Computed values

Calculations on the (100) surface of C15 ZrCr2 (space group Fd-3m) (no spin) with GGA-PBEsol yield a surface energy of 2.98 J/m².
With r²SCAN, we obtain for a (110)-oriented cubic Ag3In8Ga surface (space group Pm-3m, cubic) a surface energy of 0.59 J/m².
Calculations on a (11-20)-oriented trigonal KAu3SnSi2Te6 surface (space group P312, trigonal) with r²SCAN+rVV10 yield a surface energy of 0.33 J/m².
Calculations on the (112) surface of LiCu2AlS4 (space group I-4) with r²SCAN yield a surface energy of 0.48 J/m².
Calculations on the (011) surface of CsSrAsSe4 (space group P212121) with r²SCAN+rVV10 yield a surface energy of 0.28 J/m².
Calculations on a (10-10)-oriented D019 ZrNi3 surface (spin-restricted) with r²SCAN yield a surface energy of 2.29 J/m².
Calculations on the (221) surface of ScPb3 (space group Pm-3m) with r²SCAN yield a surface energy of 0.30 J/m².
Calculations on the (100) surface of Ba2ScIrO6 (space group Fm-3m) with r²SCAN yield a surface energy of 1.27 J/m².
With r²SCAN+rVV10, we obtain for a (0001)-oriented trigonal Ba6CoSc2Ta3O18 surface (space group P-3m1, trigonal) (spin-restricted) a surface energy of 1.53 J/m².
Calculations on a (10-11)-oriented rhombohedral Ca3Sc4O8 surface (space group R-3m, rhombohedral) with r²SCAN yield a surface energy of 1.06 J/m².
Calculations on the (10-13) surface of HfSeS (space group P3m1) with r²SCAN+D4 yield a surface energy of 0.47 J/m².
Calculations on the (11-20) surface of LiBa6ScTe4S6 (space group P-3) with r²SCAN+rVV10 yield a surface energy of 0.51 J/m².